When the (100) face of NbMoPd2Si2 (Pmn2_1) (film 3.7 angstroms in thickness) is calculated with DFT-PBE, the work function is 4.7 eV. We ran DFT-PBE on the (010) face of CoPtNi (Imm2) (film 3.6 angstroms in thickness) and found that its work function is 4.9 eV. When a sheet of MoSe2 is calculated with DFT-PBEsol, the cell length a is 3.265 Å, the average nearest-neighbor distance is 2.514 Å, the z_max − z_min of the atomic positions is 3.327 Å and the average distance from Mo to its 6 nearest neighbors is 2.514 Å. We ran HSE06@PBE on Cs2Pb2Br5Cl (I4/mmm) and found that its calculated VBM–CBM gap is 2.0 eV. When the (10-11) surface of BaMg2Sb2 (P-3m1) (11.2 Å film) is calculated with PET-OMat-S (machine-learned potential), the specific surface energy is 0.6 J m⁻². When the (100) face of TaRuO4 (Cmmm) (film 6.4 angstroms in thickness) is calculated with DFT (LDA), the work function is 5.1 eV. We ran optB86b-vdW on a two-dimensional crystal of 1T-vanadium ditelluride (layer count 5) and found that its magnetic moment is 0.2 μB/atom. When the (100) face of cubic palladium diselenide (film 12.4 angstroms in thickness) is calculated with DFT-PBE, the specific surface energy is 0.2 J m⁻². We ran DFT-PBE on the (11-20) surface of InAlSb2 (R3m) (9.1 Å film) and found that its CBM depth below vacuum is 3.9 eV. When Hg3S2Se (Cm) is calculated with r2SCAN+D3(BJ)-ATM, the atomic volume is 27 Å³ per atom. When SnSi2Ge2 (Cm) is calculated with MACE-MPA-0 (machine-learned potential), the polycrystalline longitudinal sound velocity is 4.918 km/s, the aggregate shear-wave velocity V_S is 2.608 km/s and the θ_D from elastic constants is 300.6 K. We ran DFT-r2SCAN on In-site Si (site 3 of 3) in In3Ga3PAs5 (R3) (on 1 of 12 sublattice sites) (remark: doubtful: it includes the strain energy of another functional's geometry) and found that its substitution energy is 1.0 eV. When the neutral W self-interstitial in ordered W0.25Mo0.75SeTe (P3m1) (36-atom simulation cell) is calculated with rVV10, the largest displacement of a host atom is 1.467 Å. We ran DFT (LDA) on Hf4Zr2Ni3Pt3Ge6 (Pmm2) (remark: doubtful: it includes the strain energy of another functional's geometry) and found that its ΔH_mix relative to Zr2NiPtGe2 (P-4m2) and Hf2NiPtGe2 (P-4m2) is -1.867 meV/atom. We ran HSE06@PBE on the (100) surface of GeSiO4 (Cmmm) (6.1 Å film) and found that its calculated minimum direct energy gap is 5.237 eV. We ran DFT-PBEsol on Sb substituting for Si in CrB-type CaSi (Cmcm) (1 in 16) and found that its cell length a is 4.498 Å, its lattice constant b is 10.72 Å, its unit cell dimension c is 3.881 Å, its avg. dopant–NN distance (2 neighbors) is 2.703 Å and its relative change in mean atomic volume is 1.430 %.